formula	case	functional	remark	result
amorphous SiO2 with 4.1×10¹⁴ OH/cm²	reaction O-H* + HfCp2Cl2 → O-Hf(C5H5)2Cl* + HCl (HfCp2Cl2 = dichlorobis(cyclopentadienyl)hafnium) at a full inhibitor layer of acetic acid (bound by AcOH + OH* → C2H3O2* + H2O; 3.4 per nm²), less one molecule per cell,, surface cell area 1.45 nm², p = 10 Pa	transition-state theory on rev-vdW-DF2//r2SCAN+rVV10	not checked against measurements; an unconfirmed saddle; one patch of a glass that a learned potential made; the separated products may be too high; the slab has a lower form; with estimated vibrations	log10 of the net rate per site in s⁻¹, ignoring competing reactions (150 °C) -3.9; log10 of the net rate per site in s⁻¹, ignoring competing reactions (250 °C) -3.6; log10 of the net rate per site in s⁻¹, ignoring competing reactions (350 °C) -3.4
OH/NH-covered β-Si3N4(0001), with 6.0 OH nm⁻² and 6.0 NH nm⁻²	reaction O-H* + MoO2Br2 → O-MoOBr2(OH)*, surface cell area 1.50 nm², p = 10 Pa	transition-state theory on r2SCAN+rVV10	this method missed its lab check on sticking probabilities; a lower path may exist; the product can fall back, so it assumes a further step that takes 1 s; the slab has a lower form; with estimated vibrations	log10 of the net rate per site in s⁻¹, ignoring competing reactions (150 °C) -6.7; log10 of the net rate per site in s⁻¹, ignoring competing reactions (250 °C) -7.8; log10 of the net rate per site in s⁻¹, ignoring competing reactions (350 °C) -8.7; log10 of the net rate per site in s⁻¹, ignoring competing reactions (450 °C) -9.4